First-principles data

1. reaction HfCpCl2* → HfCpCl* + Cl* on Si-terminated HfSi(210) (axes b < c < a): RPBE//rev-vdW-DF2 activation barrier from the adsorbed reactant 0.76 eV
2. c-boron arsenide, substitutional Ti on the B site, net magnetization 1 μB (q = 0), 2 μB (q = -1): DD-r2SCAN (remark: such values missed their lab check) emission width at 0 K (electron capture at charge 0) 0.07 eV, emission width at 0 K (hole capture at charge -1) 0.07 eV
3. monoclinic zirconium oxide, substitutional Ta on the Zr site paired with substitutional Cl on the O site, charge -1, spin 1/2, on the O site with 3 Zr at a mean 2.09 Å, about C1 symmetry, nucleus: Zr with 6 O at 2.03 to 2.26 Å and 1 Cl at 2.60 Å, 3.64 Å from the atom with the most spin: r2SCAN on HSE06 geometries (remark: this charge is never the stable one) net spin on the atom (in its Voronoi cell) 0.003 electrons
4. breaking of the Si-N bond by OH⁻(aq) in SiN_x modeled as the cluster Si(NH2)3-NH2, associative path, 1 extra explicit water, 1 M etchant: ωB97M-V/SMD//B3LYP-D4 (remark: this method missed its lab check; a structure keeps a stray imaginary mode; with so few waters the separated reactants lie too high, so the etchant seems too reactive) electronic energy of the reactant complex relative to the separated reactants -22.7 kJ/mol
5. the reaction Pt(CH3)3(Cp)* → Pt(CH3)3* + (Cp)* on Si-terminated PtSi(011) (axes b < a < c) precovered with 17.7 Pt per nm², 1.58 nm² cell: r2SCAN+rVV10//rev-vdW-DF2 (remark: the same calculation in rev-vdW-DF2 missed its lab check on clean surfaces' barriers; the barrier may be far too high, as the path may not begin at the reactant's lowest pose; the surface itself rearranges; the clean surface's value is doubtful; it binds differently on the clean surface) energy of the transition state less that on the clean surface, both relative to the gas -1.44 eV
6. monoclinic hafnium dioxide, substitutional Ta on the Hf site paired with substitutional S on the O site, minimum-energy configuration at every charge state: hybrid DFT (HSE06) (remark: not checked against measurements) relaxation volume (charge -1, Fermi level at the valence band top) 4.8 Å³, relaxation volume (charge -1, Fermi level at the conduction band bottom) 4.7 Å³
7. one Pt adatom at the A step of Zr(0001), the step with a square microfacet: transition-state theory on r2SCAN+rVV10 with PBEsol's prefactor (remark: this method missed its lab check on barriers; the slab's magnetism may be an artefact) rate per path of descending the step by a hop (25 °C) 1e-10 s⁻¹, rate per path of descending the step by a hop (100 °C) 3e-06 s⁻¹, rate per path of descending the step by a hop (250 °C) 0.39 s⁻¹, rate per path of descending the step by a hop (400 °C) 270 s⁻¹
8. amorphous indium zinc oxide with an atomic In:Zn ratio of 1:5, Zn atom (with a share of the trapped electrons; neighbours O at 1.91 and 2.03 Å; nearest metal Zn at 2.34 Å; 2.6 Å from the defect) at interstitial H (charge -1; as a hydroxyl; nearest metals Zn at 2.3 Å, Zn at 2.3 Å, Zn at 2.6 Å, In at 2.6 Å and In at 2.6 Å): DFT (r2SCAN) (remark: not checked against measurements; a learned potential made the glass; metals trap two of the electrons, and in HSE06 such forms are almost never as stable as charge +1; without the cell's charged background, about 0.2 eV higher per unit of positive charge; with the core hole its sign may differ) initial-state Zn 1s binding-energy shift (relative to its element's mean in the defect-free film) 1.41 eV, initial-state Zn 1s binding-energy shift (relative to the same atom without the defect) 0.93 eV
9. amorphous-phase LaAlO3, reaction La-O + HBr → La-Br + H-O of one molecule with one La-O bond, at a representative 2.67 Å La–O bond, with the attacked La coordinated by 7 O, and the leaving O by 1 Al and 3 La at 100°, 102° and 103° to that bond: r2SCAN+rVV10 (remark: a learned potential made the glass; other bonds change too; the molecule falls apart with no barrier; includes a lasting rearrangement of the glass) zero-point correction to the reaction energy (from the free gas and the empty glass) 0.17 eV
10. dimerized Si(100)-(2×1) with one terminal Si-H bond per dimer atom, etch step (*Si)2(*SiH)Si(OH) + H2O2(g) → (*Si)(*SiH)Si(OH)2 + *Si(OH) (H2O2 breaking the Si-Si back bond), cell area 1.18 nm²: RPBE//r2SCAN+rVV10 (remark: not checked against measurements) adsorption energy before reaction (negative if bound) -0.03 eV, reaction energy (from the separated reactants to the product) -3.28 eV
11. a-InGaZnO (In:Ga:Zn = 2:1:3), O atom (bonded to 4 Zn; 2.61 Å from the defect) at an O vacancy holding one H (charge -1; as H on metal; the missing O was bonded to 1 In and 3 Zn; nearest metals In at 1.6 Å, Zn at 2.0 Å, Zn at 2.0 Å, Zn at 2.2 Å and Zn at 3.1 Å): DFT (r2SCAN) (remark: not checked against measurements; a learned potential made the glass; it may ionize in a larger cell; metals trap two of the electrons, and in HSE06 such forms are almost never as stable as charge +1; without the cell's charged background, about 0.2 eV higher per unit of positive charge; with the core hole its sign may differ) initial-state O 1s binding-energy shift (relative to its element's mean in the defect-free film) -0.16 eV, initial-state O 1s binding-energy shift (relative to the same atom without the defect) -0.01 eV
12. O vacancy near an interface of the HfO2/SiO2/Si(001) stack, 0.9 Å from the second SiO2/HfO2 interface, numbered 3, into amorphous HfO2, 2 Hf + 1 Si bonded: hybrid DFT (HSE06) (remark: one site in one model; this method missed its lab check) isotropic Si-29 hyperfine coupling of the atom with the most spin (charge state +1) -961.8 MHz
13. the reaction (CH3)3CNH2* → CH3C(CH2)(CH3)NH2* + H* on Rh(111) precovered with 1.9 (Cp) per nm², 1.57 nm² cell: rev-vdW-DF2 (remark: this method missed its lab check on clean surfaces' barriers; any barrier to entering the layer is left out) energy of the transition state relative to the gas-phase reactant -0.46 eV
14. β-Si3N4(10-10) with 4.5 NH2 and 4.5 NH per nm², etch step (*N)SiF3 + H2O(g) → *NH + SiF3(OH)(g) (H2O breaking the last Si-N back bond; once the site has reacted with 2 HF; the site also has a dative bond to *NH2), 1.32 nm² cell: transition-state theory on RPBE//r2SCAN+rVV10 (remark: r2SCAN+rVV10 missed its lab check on barriers; a higher saddle may lie on the way) log10 of the rate of crossing the barrier in s⁻¹ (from the gas at 1 Torr, per free site, 25 °C) -9.5, log10 of the rate of crossing the barrier in s⁻¹ (from the gas at 1 Torr, per free site, 250 °C) -4.8, log10 of the rate of crossing the barrier in s⁻¹ (from the gas at 1 Torr, per free site, 600 °C) -2.2, log10 of the rate constant of crossing the barrier in s⁻¹ (from the adsorbed state, 25 °C) -1.8
15. amorphous SiO2 with 4.1 OH per nm², intact adsorbed HNEtMe, coverage 0.69 per nm²: r2SCAN on r2SCAN+rVV10 geometries (remark: one small patch, and a learned potential made the glass; the surface is metastable, as it has a lower form; at best metastable, as a reacted form is lower) shift of the vacuum level by the adsorbate (relative to the adsorbate-free surface) -0.34 eV
16. surface reaction MoF5_ad → MoF4_ad + F_ad on Si-terminated Mo3Si(110) in the presence of 7.4 coadsorbed Cl per nm², supercell area of 1.35 nm²: r2SCAN+rVV10//rev-vdW-DF2 (remark: the same calculation in rev-vdW-DF2 missed its lab check on clean surfaces' barriers; the saddle has no imaginary mode on a rigid slab; the layer rearranges into a higher form than its reference, and a lower one may exist; any barrier to entering the layer is left out) energy of the transition state relative to the gas-phase reactant -0.90 eV
17. ZnO (zinc(II) oxide), substitutional Si on the O site, optimal growth conditions for doping, Si at -2.73 eV and O at -3.28 eV on a chemical-potential scale where the pure elements are 0: r2SCAN with HSE06 band edges + a hydrogenic model with r2SCAN's band mass (remark: not checked against measurements) formation energy with Fermi level at valence band top (charge +1) 3.03 eV
18. unfunctionalized RuAl(110), ordered monolayer of the thiol C18H38S (R-SH → RS* + ½ H2, R = octadecyl): r2SCAN+rVV10 on rev-vdW-DF2 geometries (remark: not checked against measurements; r2SCAN+rVV10's magnetism here may be an artefact; a small difference, which magnifies errors) reaction energy per added molecule (on going from 3.19 to 3.99 per nm², negative if favourable) -4.0 eV, reaction energy per added molecule (on going from 3.99 to 5.32 per nm², negative if favourable) -2.8 eV
19. [Zr(OH)2(H2O)6]²⁺ + C6H5NO2 = [Zr(C6H4NO2)(OH)(H2O)5]²⁺ + 2 H2O (aqueous), ligand, in any protonation state: picolinate: r2SCAN-D4/SMD//B3LYP-D4 with 12 explicit outer waters (remark: not checked against measurements, and ωB97M-V/SMD's mean absolute error on binding constants is 2.5 log units) log10 of the equilibrium constant at 25 °C 3.7
20. an intermediate of the gas-phase ligand exchange Ta(N(CH3)2)5 + AlH(CH3)2 → TaH(N(CH3)2)4 + Al(N(CH3)2)(CH3)2, singlet, with both the old and the new bonds: r2SCAN-D4//ωB97X-D3(BJ) (remark: not checked against measurements) enthalpy at 298 K relative to the separated reactants -145.4 kJ/mol
21. antiparallel CdI2-type ZnCl2 bilayer, sliding path from AbC AcB stacking to AbC BaC stacking, anion positions in capital letters, lowest atomic plane first: r2SCAN+rVV10 (remark: not checked against measurements; rough, as the fitted sliding curve is poor) energy of a shear domain wall (Frenkel-Kontorova model) 0.401 eV/nm, energy of a tensile domain wall (Frenkel-Kontorova model) 0.712 eV/nm, width of a tensile domain wall (Frenkel-Kontorova model) 5.77 nm
22. AlN(10-10), with one NH2 on each top Al and one H on each top N, etch step *Al + *NH + HF(g) + H2O(g) → *Al-F + *NH-H + H2O(g) (HF splitting its H-F bond over Al and NH, with H2O as the proton's relay), 0.93 nm² cell: HSE06-D3(BJ)//r2SCAN+rVV10 (remark: not checked against measurements; other bonds change too) reaction energy (from the separated reactants to the separated products) -0.69 eV
23. SiHI2* on NbSi2(10-12) (Si-terminated) with 16.3 F per nm² pre-adsorbed, supercell area of 1.53 nm²: rev-vdW-DF2 (remark: the surface itself rearranges; the layer rearranges into a lower form than its reference; the layer has a lower arrangement that the search missed; may include a further rebuilding of the surface) net Bader charge on the adsorbate 0.25 e, work function change on adsorption -0.30 eV, highest harmonic wavenumber of the adsorbate 2211 cm-1
24. Ti(N(CH3)2)3Cp adsorbed on Si-terminated C54-TiSi2(111) precovered with 4.4 I per nm², supercell area of 1.82 nm²: optB88-vdW//rev-vdW-DF2 (remark: the same calculation in rev-vdW-DF2 missed its lab check on clean surfaces) formation energy (against Ti(N(CH3)2)3Cp(g)) -0.81 eV
25. reaction 2 MoOCl4(g) + 2/3 Si3H8(g) → MoSi2(s) + MoO2Cl2(g) + 3 Cl2(g) + 8/3 H2(g): rev-vdW-DF2 (remark: this method missed its lab check, putting depositions too far uphill) electronic reaction energy 4.33 eV, reaction free energy with each gas at 1 bar (200 °C) 2.04 eV, reaction free energy with each gas at 1 bar (300 °C) 1.61 eV, reaction free energy with each gas at 1 bar (400 °C) 1.17 eV
26. amorphous-phase GeSe, reaction Ge-Ge + H2S → Ge-SH + H-Ge of one molecule with one Ge-Ge bond, for cleavage of one 2.6 Å bond chosen for its low TS energy, with attack on Ge bound to 2 Se and 1 Ge, the leaving-group Ge joined to 2 Se and 2 Ge at 103°, 110° and 127° to the cleaved bond: transition-state theory on r2SCAN+rVV10 (remark: not checked against measurements; a learned potential made the glass; other bonds change too; includes a lasting rearrangement of the glass; no tunnelling or back reaction) log10 of the rate per bond in s⁻¹ (in equilibrium with the gas at 1 bar, 400 °C) -1.7, log10 of the rate per bond in s⁻¹ (in equilibrium with the gas at 1 bar, 900 °C) 1.3
27. initially bare W(110), after adsorbing 14.2 Br per nm², reaction HBr(g) → Br(surface) + 1/2 H2(g), 0.85 nm² cell: rev-vdW-DF2//r2SCAN+rVV10 (remark: r2SCAN+rVV10 missed its lab check; a rebuilt layer, which a real surface needn't reach) mean reaction energy (from zero up to this coverage) -1.02 eV
28. beta-gallia (C2/m, #12), substitutional Si on the Ga site paired with substitutional Be on the Ga site, charge 0, at a 4-fold site of Ga, C1 symmetry, atom: the defect's Be, with 4 O as neighbours: DFT (r2SCAN) single-atom (Einstein) wavenumber (stiffest axis, with all other atoms held) 637 cm-1, single-atom (Einstein) wavenumber (middle axis, with all other atoms held) 570 cm-1, single-atom (Einstein) wavenumber (softest axis, with all other atoms held) 487 cm-1
29. amorphous gallium zinc oxide with an atomic Ga:Zn ratio of 5:1, O atom (bonded to 3 Ga; 2.87 Å from the defect) (the higher in coupling of 2 such) at an O vacancy holding one H (charge +1; as H on metal; the missing O was bonded to 3 Ga and 1 Zn; nearest metals Ga at 1.7 Å, Ga at 2.1 Å, Ga at 2.3 Å, Zn at 2.8 Å and Ga at 3.5 Å): LAK on r2SCAN geometries (remark: such values missed their lab check; a learned potential made the glass) quadrupole coupling C_Q of ¹⁷O 5.84 MHz
30. monolayer SnS2 on a polar monolayer of CuBiP2S6, √3×√3 on 1×1 cells, rotated by 30°, the polar layer strained to fit, as the polar layer's dipole switches from away from SnS2 to toward it: HSE06-D3(BJ) on r2SCAN+rVV10 geometries (remark: not checked against measurements; probably too large, from the D3 term) change in energy -2.87 meV/Å²
31. CH3CH2OH* → CH2CH2OH* + H* on Ru(0001) precovered with 2.9 CH2CHCH2/nm², supercell area of 1.02 nm²: optB88-vdW//rev-vdW-DF2 (remark: the same calculation in rev-vdW-DF2 missed its lab check on clean surfaces' barriers; any barrier to entering the layer is left out) energy of the transition state relative to the gas-phase reactant 0.26 eV
32. monoclinic Al7InN8 (Cm, #8), substitutional vanadium on the In site, atomically ordered alloy: DD-RSH-CAM (remark: this method missed its lab check on levels) zero phonon line (electron capture at charge +1) 2.88 eV, relaxation energy (electron capture at charge +1) 0.91 eV, mean phonon energy (electron capture at charge +1) 97 meV, lower bound on the Huang Rhys factor (electron capture at charge +1) 9.4, classical barrier to nonradiative capture (electron capture at charge +1) 1.07 eV, emission peak if radiative (electron capture at charge +1) 1.97 eV